| formula | functional | result |
|---|---|---|
| ClH2Si–F bond insertion by AlF | CCSD(T) (Psi4, basis: cc-pV(T+d)Z) | insertion activation energy ΔE‡ 91.85 kJ mol⁻¹ |
| BCl insertion step at the H3Si–SiH2F bond | CCSD(T) at the basis limit | insertion activation energy ΔE‡ 9.72 kJ mol⁻¹; reaction energy E_rxn -217.82 kJ mol⁻¹ |
| CF2 insertion step at the H3Si–OCH3 bond | CCSD(T) (Psi4, jul-cc-pV(D+d)Z) | insertion activation energy ΔE‡ 27.11 kJ mol⁻¹ |